Computed values

1. ordered W0.6Mo0.4Si2 (space group C2/m, #12), (1 0 0) surface plane, 8.3-Å-thick slab: rVV10 work function 4.62 eV
2. TiOBr (space group Pmmn, #59), sheet, 1-layer: LDA work function 5.12 eV
3. vanadium boride V3B2 (space group P4/mbm, #127), (1 0 0) surface plane, 5.7-Å-thick slab: LDA work function 4.45 eV
4. SnSi4C3Ge2 (space group R3m, #160), (11-20) surface plane, 7.0-Å-thick slab: GGA-PBEsol work function 4.60 eV
5. ordered Pt2Ge0.5Si0.5 (space group C2/m, #12), (1 0 0) surface plane, 13.3-Å-thick slab: GGA-PBEsol work function 5.07 eV
6. fcc Au, (0 0 1) surface plane, 6.1-Å-thick slab: GGA-PBEsol work function 5.29 eV; vs experiment: work function = 5.47 eV (fcc, single crystal, (001) face)
7. Li2RhGa (space group F-43m), (110) surface, 4.2 Å film: GGA-PBEsol work function 3.41 eV
8. L10 NiPt (space group P4/mmm), (110) surface, 11.5 Å film: LDA work function 5.51 eV